DFT results

We ran r²SCAN on an O atom (bonded to 2 In and 2 Ga; 3.02 Å from the defect) at an O vacancy (charge 0; the missing O was bonded to 1 In and 2 Ga; nearest metals In at 1.5 Å, Ga at 1.6 Å, Ga at 2.4 Å, Zn at 2.7 Å and In at 3.4 Å) in amorphous In-Ga-Zn oxide (In:Ga:Zn = 3:1:1) (remark: such values missed their lab check; a learned potential made the glass) and found that its ¹⁷O QCC (C_Q) is 3.16 MHz and its asymmetry parameter of the nuclear quadrupole interaction is 0.50. We ran r²SCAN on an O atom (bonded to 2 Ga and 1 Zn; 2.98 Å from the defect) at interstitial H (charge -1; as a hydroxyl; nearest metals Ga at 2.4 Å, Ga at 2.5 Å, Ga at 2.6 Å, Ga at 3.1 Å and Ga at 3.2 Å) in amorphous Ga-Zn oxide (Ga:Zn = 5:1) (remark: such values missed their lab check; a learned potential made the glass; metals trap two of the electrons; includes a lasting rearrangement of the glass) and found that its ¹⁷O QCC (C_Q) is 4.85 MHz and its asymmetry parameter of the nuclear quadrupole interaction is 0.45. When an O atom (bonded to 1 In, 1 Ga and 2 Zn; 3.08 Å from the defect) at an O vacancy with one H 3.7 Å away (charge -1; as H on metal; the missing O was bonded to 4 In; the metals nearest to the vacant site are Ga at 1.7 Å, In at 1.7 Å, In at 1.8 Å, In at 3.2 Å and Zn at 3.6 Å) in amorphous In-Ga-Zn oxide (In:Ga:Zn = 4:1:1) is calculated with LAK on r2SCAN geometries (remark: such values missed their lab check; a learned potential made the glass; it may ionize in a larger cell; metals trap two of the electrons, and in HSE06 such forms are almost never as stable as charge +1), the ¹⁷O QCC (C_Q) is 2.65 MHz. We ran r²SCAN on an O atom (of a hydroxyl; neighbours Ga at 1.89 Å (which has 4 O), Zn at 2.03 Å (4 O), Zn at 2.35 Å (3 O); H at 1.002 Å; 1.0 Å from the defect) at interstitial H (charge -1; as a hydroxyl; nearest metals Ga at 2.5 Å, Zn at 2.5 Å, Zn at 2.5 Å, Zn at 2.6 Å and Ga at 2.7 Å) in amorphous Ga-Zn oxide (Ga:Zn = 2:1) (remark: such values missed their lab check; a learned potential made the glass; metals trap two of the electrons; includes a lasting rearrangement of the glass; the sign means little, as η is near 1) and found that its ¹⁷O QCC (C_Q) is -4.46 MHz and its asymmetry parameter of the nuclear quadrupole interaction is 0.88.